Calculated properties

short-circuited VN(111)/Hf₀.₅Zr₀.₅O₂(001)/VN(111) capacitor with a polar Pca2_1 film and V-terminated electrodes, 8 cation planes thick, ordered alloy, rock-salt VN strained to fit the film, abrupt single-domain model, polarization counted from cubic fluorite, polarized from bottom to top, with one O moved from the film's outermost layer into the electrode at the top interface, one per 79 Å², neutral cell | RPBE on r2SCAN+rVV10 geometries (remark: the same calculation in r2SCAN+rVV10 missed its lab check; an electrode reconstructed; the vacancy moved or changed its form; the defect may be spread over several sites; includes a change in the film far from the defect) | energy to move that O into the electrode: 1.54 eV
Au/o-Hf₀.₅Zr₀.₅O₂/Au stack in short circuit ((001)-oriented Pca2_1 film, (111)-oriented metal), 8 cation planes thick, ordered alloy, fcc Au strained to fit the film, abrupt single-domain model, polarization counted from cubic fluorite, polarized from bottom to top, with one O moved from the film's outermost layer into the electrode at the top interface, one per 79 Å², neutral cell | r2SCAN+rVV10 (remark: this method missed its lab check; an electrode reconstructed; the defect may be spread over several sites) | energy to move that O into the electrode: 3.88 eV